First-principles data

crystal & space group & method & mean Bader basin volume (Ho) [Å³] & mean Bader basin volume (Ni) [Å³] & mean Bader basin volume (In) [Å³] \\
\hline
Ho2Ni2In & Cmmm & r2SCAN meta-GGA & 16.8 & 17.8 & 29.7 \\